Simulation summary

GGA-PBEsol run on orthorhombic V5Ga in Cmmm, lattice parameters set to V5Si values finished: D(E) averaged from about 0.2 eV below to about 0.2 eV above E_F = 1.007 states/eV per atom
evGW0@r2SCAN run on two-layer pseudowollastonite (CaSiO3), +2% (001) biaxial strain finished: calculated E_g^dir = 7.596 eV
BEEF-vdW run on rhombohedral Ag5In in R32 finished: calculated VBM–CBM gap = 0.00 eV
LMBJ run on BiGaO3 in Pcca finished: calculated E_g^dir = 3.354 eV